[HSE] Pb₃ZrTi₂O₉ (space group #123), under 3 GPa pressure: computed VBM–CBM gap = 2.75 eV